At the r²SCAN+rVV10 level, ZnEt2 adsorbed on bare monoclinic HfO2(001) (molecular adsorption, coverage 0.95 nm⁻²) (remark: the surface is metastable, as it has a lower form) shows a surface deformation energy of 0.72 eV, a deformation energy of the adsorbate of 1.05 eV, an adsorbate-surface interaction energy relative to the deformed fragments of -3.76 eV and a nonlocal dispersion component of E_ads of -0.62 eV.
According to r²SCAN+rVV10, Zn(iPr)2 adsorbed on α-cristobalite SiO2(101) with 4.9 single silanols per nm² (coverage 0.61 per nm², intact) has a surface deformation energy of 0.06 eV, a deformation energy of the adsorbate of 0.01 eV, an adsorbate-surface interaction energy relative to the deformed fragments of -0.82 eV and a nonlocal dispersion component of E_ads of -0.45 eV.
At the r²SCAN+rVV10 level, MeOH adsorbed on amorphous Al2O3 with 7.2 OH per nm² (molecular adsorption, coverage 0.90 nm⁻²) (remark: one small patch, and a learned potential made the glass; the surface is metastable, as it has a lower form) shows a surface deformation energy of 0.32 eV, a deformation energy of the adsorbate of 0.03 eV, an adsorbate-surface interaction energy relative to the deformed fragments of -1.45 eV, a nonlocal dispersion component of E_ads of -0.17 eV, an adsorption-induced change in zero-point energy of 0.09 eV and a highest harmonic ν̃ of the adsorbate of 3738 1/cm.
At the r²SCAN+rVV10 level, AlMe3 adsorbed on bare Si(111), with adatoms and rest atoms (2×2) (molecular adsorption, coverage 0.65 nm⁻²) (remark: at best metastable, as a reacted form is lower in r2SCAN+rVV10) shows a surface deformation energy of 0.05 eV, a deformation energy of the adsorbate of 0.43 eV, an adsorbate-surface interaction energy relative to the deformed fragments of -1.62 eV and a nonlocal dispersion component of E_ads of -0.29 eV.
According to r²SCAN+rVV10, AsH3 adsorbed on TiN(111), with a full layer of O in the places of the next N, and H on one O in three (coverage 1.08 per nm², intact) (remark: an idealized termination) has a surface deformation energy of 0.01 eV, a deformation energy of the adsorbate of 0.01 eV, an adsorbate-surface interaction energy relative to the deformed fragments of -0.36 eV, a nonlocal dispersion component of E_ads of -0.17 eV, an adsorption-induced change in zero-point energy of 0.04 eV and a highest harmonic ν̃ of the adsorbate of 2230 1/cm.
At the r²SCAN+rVV10 level, Mo(NtBu)2(NMe2)2 adsorbed on amorphous Si3N4 with 4.3 NH2 and 4.3 NH per nm² (molecular adsorption, coverage 0.43 nm⁻²) (remark: partly dissociated, with a bond stretched by over 18%; one small patch, and a learned potential made the glass; the surface is metastable, as it has a lower form; a bond of the surface opens) shows a surface deformation energy of 2.68 eV, a deformation energy of the adsorbate of 1.87 eV, an adsorbate-surface interaction energy relative to the deformed fragments of -5.95 eV and a nonlocal dispersion component of E_ads of -0.86 eV.
At the r²SCAN+rVV10 level, Hf(NEtMe)4 adsorbed on bare CoSi2(111), ending in a Si-Co-Si trilayer (coverage 0.91 per nm², intact) shows a surface deformation energy of 0.27 eV, a deformation energy of the adsorbate of 3.59 eV, an adsorbate-surface interaction energy relative to the deformed fragments of -7.39 eV and a nonlocal dispersion component of E_ads of -1.48 eV.
At the r²SCAN+rVV10 level, N,N'-dimethylacetamidine adsorbed on bare Cu(111) (coverage 1.14 per nm², intact) shows a surface deformation energy of 0.14 eV, a deformation energy of the adsorbate of 0.26 eV, an adsorbate-surface interaction energy relative to the deformed fragments of -1.62 eV and a nonlocal dispersion component of E_ads of -0.50 eV.
According to r²SCAN+rVV10, GeCl4 adsorbed on hydroxylated anatase TiO2(001), with 4.7 terminal OH per nm² (coverage 0.78 per nm², intact) (remark: the real surface's reconstruction is left out) has a surface deformation energy of 0.01 eV, a deformation energy of the adsorbate of 0.00 eV, an adsorbate-surface interaction energy relative to the deformed fragments of -0.51 eV, a nonlocal dispersion component of E_ads of -0.32 eV, an adsorption-induced change in zero-point energy of 0.01 eV and a highest harmonic ν̃ of the adsorbate of 454 1/cm.